DFT results

non-crystalline InGaZnO4, reaction Zn-O + H2S → Zn-SH + H-O of one molecule with one Zn-O bond, at one 1.92 Å bond picked as typical, with the attacked Zn bonded to 4 O, and the leaving O to 1 Ga, 1 Zn and 1 In at angles of 110° and 113° to the bond, in the product | r2SCAN+rVV10 (remark: a learned potential made the glass; other bonds change too) | net Bader charge of the zinc atom under attack: 1.23 e | leaving O Bader charge: -1.30 e | net atomic charge of the molecule's S from Bader analysis: -0.58 e | AIM charge on the hydrogen atom being transferred: 0.63 e